[PET-OMAD-S (machine-learned potential)] TaNbC₂ in No. 160: isotropic shear modulus μ (Hill approximation) = 183.7 GPa, polycrystalline Young's modulus (Hill) = 455.8 GPa, C11 = 515.5 GPa, C12 = 140.4 GPa, C13 = 184.5 GPa, C33 = 601.6 GPa
[DFT (PBEsol)] K₂AgAuS₂ in No. 38: isotropic shear modulus μ (Hill approximation) = 19.46 GPa, polycrystalline Young's modulus (Hill) = 47.68 GPa, ν_VRH = 0.225, isotropic aggregate VP = 3.294 km s⁻¹, transverse elastic wave velocity in the polycrystal = 1.962 km s⁻¹, Debye characteristic temperature from elastic data = 222.7 K